- monoclinic C₂H₄N₂Te₂ (space group No. 14), on the lattice of C2H4N2Se2: HSE06+D3 (remark: doubtful) reciprocal of the direction-averaged inverse hole effective mass 0.773 mₑ
- tetragonal BeAl₂SiN₄ (space group No. 121): mBJ (remark: doubtful) reciprocal of the direction-averaged inverse hole effective mass 0.794 mₑ
- monoclinic LiLa₂TaO₆ (space group No. 14), at 12 GPa: vdW-DF-C09 (remark: doubtful) reciprocal of the direction-averaged inverse hole effective mass 1.371 mₑ
- rhombohedral BaTl₂Se₂O₈ (space group No. 166), +1.8% shear strain between [0001] and [11-20]: HSE06 (remark: doubtful) reciprocal of the direction-averaged inverse hole effective mass 2.508 mₑ
- hexagonal RbIn₂TlSe₄ (space group No. 187): rMS-RPBEl reciprocal of the direction-averaged inverse hole effective mass 0.802 mₑ
- tetragonal Ba₂Ag₂ZnO₂Te₂ (space group No. 139): r²SCAN+D3(BJ) reciprocal of the direction-averaged inverse hole effective mass 0.293 mₑ
- tetragonal Zn₂GaPN₄ (space group No. 82): v2-sregTM reciprocal of the direction-averaged inverse hole effective mass 1.021 mₑ
- body-centered cubic Ar: rVV10 (remark: doubtful) reciprocal of the direction-averaged inverse hole effective mass 2.333 mₑ